formula & symmetry & method & remark & formation energy [eV per atom] \\
\hline
TiHf2PtSe8 & P2/m & LDA & doubtful: it includes the strain energy of another functional's geometry & -1.01 \\